Calculated properties

r²SCAN+rVV10 gives a surface O atom (bonded to 2 H and Hf; donating an H bond to O; 0.4 Å above the adsorbate-free surface's top heavy atom) beside reacted EtCOOH (split into C3H5O2 (on Hf) and H (on O)) on hydroxylated monoclinic HfO2(-111), with 2.3 terminal OH and 2.3 bridging OH per nm² (coverage 0.76 per nm²) (remark: other products may be lower) a smallest bond length d(O–H) of 0.97 Å, a d<sub>max</sub>(O–H) of 1.01 Å, an O–Hf bond length of 2.28 Å and a d(H···O) of the donated H-bond of 1.65 Å.
r²SCAN+rVV10 predicts that an O atom (bonded to 2 H, and to Zn of the surface; donating an H bond to O) of intact adsorbed H2O on pristine surface of amorphous InGaZnO<sub>4</sub> (coverage 0.86 per nm²) (remark: one small patch, and a learned potential made the glass; at best metastable, as a reacted form is lower) has a smallest bond length d(O–H) of 0.96 Å, a d<sub>max</sub>(O–H) of 1.03 Å, an oxygen–zinc bond distance to the surface of 2.03 Å, a d(H···O) of the donated H-bond of 1.56 Å and a vertical offset Δz from the highest non-H atom of the pre-adsorption surface of 0.2 Å.
r²SCAN+rVV10 predicts that a surface O atom (bonded to 2 H and Zr; accepting an H bond from O, donating an H bond to O; 0.6 Å above the adsorbate-free surface's top heavy atom) beside reacted acetylacetone (enol) (split into C5H7O2 (on Zr) and H (on O)) on hydroxyl-covered monoclinic ZrO<sub>2</sub>(-111) with a bridging OH density of 4.5 × 10¹⁴ cm⁻² (coverage 0.75 per nm²) (remark: other products may be lower) has a smallest bond length d(O–H) of 0.97 Å, a d<sub>max</sub>(O–H) of 0.99 Å, an O–Zr bond length of 2.58 Å, an acceptor···H separation in the H bond accepted from O–H of 1.89 Å and a d(H···O) of the donated H-bond of 1.73 Å.
r²SCAN+rVV10 predicts that a surface O atom (bonded to 2 H and Zn; donating 2 H bonds to O; 0.6 Å above the adsorbate-free surface's top heavy atom) beside reacted acetylacetone (enol) (split into C5H7O2 (on Zn) and H (on O)) on hydroxylated wurtzite ZnO(0001) surface with 5.6 OH per nm² in bridge sites (coverage 0.92 per nm²) (remark: the slab has an unscreened polarization field; other products may be lower) has a smallest bond length d(O–H) of 0.98 Å, a d<sub>max</sub>(O–H) of 1.00 Å, an O–Zn bond length of 2.06 Å and a shortest H···O distance as hydrogen-bond donor of 1.67 Å.